Computed values

α-MoO3 (010), clean surface, ligand transfer O* + SO2Cl2 → O-SO2Cl* + Cl*, which hands Cl to a top Mo atom (originally bonded to 6 O), surface area of 1.29 nm² per cell by r2SCAN+rVV10 (remark: the slab may be too thin) → Cl-Mo separation at the saddle point (bond formed in the reaction) 2.53 Å, S-O separation at the saddle point (bond formed in the reaction) 1.93 Å, interatomic S-Cl distance in the activated complex (bond cleaved by the reaction) 2.62 Å, minimum possible magnitude of the TS imaginary frequency 216 cm⁻¹